Compound  Symmetry  Case  Method  Remark  Result
AlLu₂O₉Y₃  #157  -  LDA (VWN)  -  reciprocal of the direction-averaged inverse hole effective mass 1.034 m_e
Pb2HfTiO6  I4/m  -  LDA+U  doubtful  reciprocal of the direction-averaged inverse hole effective mass 0.670 m_e
CdO₇Si₂Sn  #5  -  r2SCAN  -  reciprocal of the direction-averaged inverse hole effective mass 1.766 m_e
SSeW  #44  free-standing 2D crystal, 2 layers  rev-vdW-DF2  -  reciprocal of the direction-averaged inverse hole effective mass 1.092 m_e
GaLiO₂  #92  -  PBEsol  doubtful  reciprocal of the direction-averaged inverse hole effective mass 1.545 m_e
InSSe₂Y  #160  free-standing 2D crystal, 2 layers  PBE+D3(BJ)  -  reciprocal of the direction-averaged inverse hole effective mass 0.569 m_e
Cd₂MgSSe₂  #4  -  r2SCAN  -  reciprocal of the direction-averaged inverse hole effective mass 0.449 m_e; alloy formation enthalpy from the Cmc21 parent compounds Cd₃Se₂S and Mg₃Se₂S 4.217 meV/atom
GaInS₂  #160  -  r2SCAN+rVV10  -  reciprocal of the direction-averaged inverse hole effective mass 0.348 m_e
Al2SeS  P63mc  -  LDA  -  reciprocal of the direction-averaged inverse hole effective mass 0.468 m_e
Na2TiMoO6  R3  -  PBEsol  doubtful  reciprocal of the direction-averaged inverse hole effective mass 2.274 m_e
GeHfO₈Ti₂  #119  -  PBEsol  -  reciprocal of the direction-averaged inverse hole effective mass 1.943 m_e
Ga₂In₂S₃Se  -  free-standing 2D crystal  PBEsol+D3  doubtful  reciprocal of the direction-averaged inverse hole effective mass 0.321 m_e